Calculated properties

Formula	Space group	System	Theory	Remark	Result
GeSi2N4	Imma	C substituting for N (next to 1 Ge and 3 Si), 1 in 16	revPBE+D3(BJ)	doubtful	total spin moment per cell 0.458 Bohr magnetons; largest local spin magnetic moment μ_spin 0.157 Bohr magnetons
CuAlCr4S8	I-4m2	neutral Cu-on-S antisite (next to 1 Al and 3 Cr), 28-atom cell	r2SCAN	doubtful: the moment doesn't fit the electron count, so bands are partly filled on this k-mesh	total spin moment per cell 24.89 Bohr magnetons; largest local spin magnetic moment μ_spin 2.834 Bohr magnetons
Sr2NI	R-3m	C substituting for N, 1 in 7	PBEsol	doubtful	total spin moment per cell 0.999 Bohr magnetons
MoTiSeTe₃	P3m1	v(Ti) (q = 0), 24-atom cell	LDA	-	total spin moment per cell 0.000 Bohr magnetons; largest local spin magnetic moment μ_spin 0.000 Bohr magnetons